DFT results

1. SnGe2N4 in P2_1/m: LDA maximum zone-centre vibrational frequency of the computational cell 897.7 1/cm, energy relative to the composition-weighted average of Sn3N4 and Ge3N4 in their P63/m forms 35.85 meV per atom
2. ordered ZnSe0.75S0.25 in P-43m: LDA maximum zone-centre vibrational frequency of the computational cell 298.7 1/cm, energy relative to the composition-weighted average of ZnS and ZnSe in their F-43m forms 7.452 meV per atom